Simulation summary

amorphous multicomponent oxide with In, Ga and Zn cations in a mole ratio of 10:1:1, In atom (bonded to 6 O; 2.63 Å from the defect) at interstitial H (charge -1; as a hydroxyl; nearest metals In at 2.6 Å, In at 2.6 Å, In at 2.7 Å, In at 2.8 Å and In at 3.1 Å); r2SCAN (remark: not checked against measurements; a learned potential made the glass; it may ionize in a larger cell; metals trap two of the electrons, and in HSE06 such forms are almost never as stable as charge +1; without the cell's charged background, about 0.2 eV higher per unit of positive charge; with the core hole its sign may differ); In 1s binding energy shift without final-state effects, relative to the In average in the defect-free film 0.19 eV; initial-state In 1s core-level shift (CLS) from the same atom's binding energy in the pristine structure 0.14 eV